one F atom replacing one O atom in a-InGaZnO₄ at a reduced density of 5.53 g/cm³, at an O site originally bonded to Ga at 1.86 Å, Zn at 1.94 Å, In at 2.32 Å, In at 2.40 Å / HSE06 (relaxed in HSE06) (remark: a learned potential made the glass; not checked against measurements; one site in one model) / Fermi level, counted upwards from the conduction band minimum, at which the ion takes two electrons and parts into a neutral O vacancy and a distant ion (charge +1): 0.36 eV